PBEsol on HSE06 geometries gives the Ga(Si)-F(i) associate in 4H-SiC (4H polytype, charge -1, spin 1/2, on the hexagonal site of Si, about C1 symmetry, nucleus: F with 2 Si at 1.79 to 1.97 Å and 1 Ga at 1.95 Å, part of the defect, 2.25 Å from the atom with the most spin) (remark: this charge is never the stable one; in a test radical the isotropic part was over 25% off the all-electron value) an isotropic ¹⁹F hyperfine coupling constant of 137 MHz and a ¹⁹F axial hyperfine parameter (A∥ − a_iso)/2 of 106 MHz.
DD-PBE0 on HSE06 geometries predicts that the F(O)-Zn(Ga) associate in beta-Ga2O3 (C2/m, no. 12) (charge +1, spin 1/2, on the Ga site with 4 O at a mean 1.84 Å and the O site with 3 Ga at a mean 1.91 Å, about C1 symmetry, nucleus: F with 1 Zn at 2.02 Å and 2 Ga at 2.07 to 2.10 Å, part of the defect, 3.1 Å from the atom with the most spin) has an isotropic ¹⁹F hyperfine coupling constant of -3.91 MHz, a ¹⁹F axial hyperfine parameter (A∥ − a_iso)/2 of 3.44 MHz and a net unpaired spin inside the atomic Voronoi polyhedron of 0.000 electrons.
r²SCAN on HSE06 geometries gives the F(O)-N(O) associate in cubic Y2O3 (Ia-3, no. 206) (charge +1, spin 1/2, about C1 symmetry, nucleus: F with 4 Y at 2.33 to 2.53 Å, part of the defect, 2.96 Å from the atom with the most spin) (remark: in a test radical the isotropic part was over 25% off the all-electron value) an isotropic ¹⁹F hyperfine coupling constant of -3.28 MHz and a ¹⁹F axial hyperfine parameter (A∥ − a_iso)/2 of 3.07 MHz.
DD-PBE0 on HSE06 geometries gives the F(O)-P(Si) associate in Si2N2O (Cmc21, no. 36) (charge -1, spin 1/2, about C1 symmetry, nucleus: F with 1 Si at 1.59 Å, part of the defect, 3.33 Å from the atom with the most spin) (remark: this charge is never the stable one) an isotropic ¹⁹F hyperfine coupling constant of -0.83 MHz, a ¹⁹F axial hyperfine parameter (A∥ − a_iso)/2 of 1.05 MHz and a net unpaired spin inside the atomic Voronoi polyhedron of 0.000 electrons.